Simulation summary

Q: What does HSE06 ΔSCF give for an O atom (bonded to 3 Hf at 2.02 to 2.23 Å; 0.6 Å from the defect's centre; 3.7 Å into the amorphous HfO2 from the interface) at an O vacancy (charge +2; 3.7 Å into the amorphous HfO2 from the interface) in a stack of a-HfO₂ on a-InGaZn₄O₇ (remark: atoms' shifts narrowly missed their lab check; one small model of the interface; includes a wider rearrangement of the stack; atoms move off their sites; the defect has rebonded away from its first site)?
A: The core-level O 1s binding-energy shift (relative to the same atom without the defect) is 0.86 eV.

Task: estimate the HSE06 on r2SCAN+rVV10 geometries result for monolayer PtS2 on a polar monolayer of CuGaP2Se6 (√3×√3 on 1×1 cells, rotated by 30°, the polar layer strained to fit, the polar layer's dipole away from PtS2, which lies on its side without the Cu) (remark: not checked against measurements; the polarity is only the starting one, as the polar layer doesn't keep both).
Answer: valence band maximum relative to the vacuum above (at K in the supercell's folded zone) -5.758 eV, share of the valence band maximum on layer 1 from the bottom 99 %, share of the valence band maximum on layer 2 from the bottom 1 %, conduction band minimum relative to the vacuum above (at 0.67 of the way from Γ to K in the supercell's folded zone) -4.361 eV, share of the conduction band minimum on layer 1 from the bottom 4 % and share of the conduction band minimum on layer 2 from the bottom 96 %